Calculated properties

Calculations on an Au atom occupying a Pt lattice site in Pt₂Ni₃Cu₅ [P6̄m2, No. 187] (25% Au doping) with PBEsol (remark: doubtful) yield a degree of spin polarisation around E_F of -15.94 % and a net magnetic moment of the simulation cell (spin only) of 1.074 μB.
Calculations on a Ga atom occupying a Si lattice site (site 2 of 2) in CaZrMn₄Si₄ [P4/mmm, No. 123] (1 of 16 replaced) with r²SCAN (remark: doubtful: the average over energy may be far from the value at the Fermi level itself, and can even change the other way) yield a degree of spin polarisation around E_F of -32.25 %.
With BEEF-vdW, we obtain for ZrTaCo3Ni [R3m] a degree of spin polarisation around E_F of -11.15 %, a largest on-site spin moment of 0.306 μB and a mixing enthalpy with respect to F4̄3m ZrTaCo₄ and F4̄3m ZrTaNi₄ of 4.981 meV/atom.
With PBEsol, we obtain for a neutral Cu-on-U antisite in UCu₅ [F4̄3m, No. 216] (24-site supercell) a degree of spin polarisation around E_F of 56.73 %.